Calculated properties

Compound  Symmetry  Case  Method  Remark  Result
manganese iron magnesium nitride (MnFe2MgN)  P4/mmm, #123  biaxially strained by +2% in the (001) plane  MACE-MPA-0 (machine-learned potential)  -  energy difference ΔE with respect to the unstrained lattice 8.560 meV/atom; average of the two in-plane principal stresses (tension taken as positive) 5.596 GPa
barium chromium sulfide (BaCrS2)  P4/nmm, #129  biaxially strained by +3% in the (001) plane  LDA  -  energy difference ΔE with respect to the unstrained lattice 17.78 meV/atom; average of the two in-plane principal stresses (tension taken as positive) 4.437 GPa
potassium vanadium chloride (KVCl6)  F-43m, #216  -2% uniaxial strain parallel to [111]  r²SCAN  -  energy difference ΔE with respect to the unstrained lattice 0.721 meV/atom; uniaxial normal stress (compression negative) -0.340 GPa
Zr2TiS2Se4  P3m1, #156  biaxially strained by +2% in the (0001) plane  r2SCAN+D3(BJ)  -  energy difference ΔE with respect to the unstrained lattice 8.224 meV/atom; average of the two in-plane principal stresses (tension taken as positive) 2.769 GPa
Ti-Mo compound Ti3Mo5  P4/mmm, #123  biaxially strained by +1.2% in the (110) plane  EAM (force field)  -  energy difference ΔE with respect to the unstrained lattice 4.729 meV/atom; average of the two in-plane principal stresses (tension taken as positive) 3.807 GPa
Cd3BeS2Te2  Pm  -1.5% biaxial strain in the (001) plane  PET-OMat-S (machine-learned potential)  -  energy difference ΔE with respect to the unstrained lattice 3.294 meV/atom; average of the two in-plane principal stresses (tension taken as positive) -1.288 GPa
ordered GaP0.2As0.8  Imm2, #44  (001) in-plane biaxial strain of +3%, no out-of-plane cell relaxation  PET-OMat-S (machine-learned potential)  -  energy difference ΔE with respect to the unstrained lattice 17.24 meV/atom; average of the two in-plane principal stresses (tension taken as positive) 3.717 GPa
B2 IrAl  -  -0.75% uniaxial strain parallel to [001]  r²SCAN  -  energy difference ΔE with respect to the unstrained lattice 0.834 meV/atom; uniaxial normal stress (compression negative) -2.506 GPa
copper gold gallium selenide (Cu2AuGaSe4)  I-42m, #121  biaxially strained by -2% in the (100) plane  PBEsol  -  energy difference ΔE with respect to the unstrained lattice 1.520 meV/atom; average of the two in-plane principal stresses (tension taken as positive) -0.653 GPa
Ta2VO6  P42/mnm  +3% biaxial strain in the (001) plane, other dimensions held  MACE-MPA-0 (machine-learned potential)  not the ground state  energy difference ΔE with respect to the unstrained lattice 24.61 meV/atom; average of the two in-plane principal stresses (tension taken as positive) 10.26 GPa
Mg3Hg2STe4  R3m, #160  +2% uniaxial strain parallel to [1-100]  PET-OMat-S (machine-learned potential)  -  energy difference ΔE with respect to the unstrained lattice 1.595 meV/atom; uniaxial normal stress (compression negative) 0.758 GPa
Mg2ZnSe2Te  I-4m2, #119  +3.38% shear deformation between [100] and [001]  r²SCAN  -  energy difference ΔE with respect to the unstrained lattice 2.292 meV/atom; σ_shear 0.793 GPa
molybdenum arsenide (MoAs2)  Cmc2_1, #36  biaxially strained by -1% in the (001) plane  PET-OMat-S (machine-learned potential)  -  energy difference ΔE with respect to the unstrained lattice 2.843 meV/atom; average of the two in-plane principal stresses (tension taken as positive) -2.733 GPa
Pt6AgAu  P4/mmm  -3% biaxial strain in the (001) plane  PET-OMat-S (machine-learned potential)  -  energy difference ΔE with respect to the unstrained lattice 16.49 meV/atom; average of the two in-plane principal stresses (tension taken as positive) -6.228 GPa
scheelite-type LuVO4  I4_1/a, #88  (001) in-plane biaxial strain of +1.6%, no out-of-plane cell relaxation  r²SCAN  -  energy difference ΔE with respect to the unstrained lattice 6.203 meV/atom; average of the two in-plane principal stresses (tension taken as positive) 6.061 GPa
Ti-Ni-Zn compound TiNiZn5  P4/mmm, #123  biaxially strained by +2.4% in the (001) plane  SevenNet-l3i5 (machine-learned potential)  -  energy difference ΔE with respect to the unstrained lattice 3.211 meV/atom; average of the two in-plane principal stresses (tension taken as positive) 1.376 GPa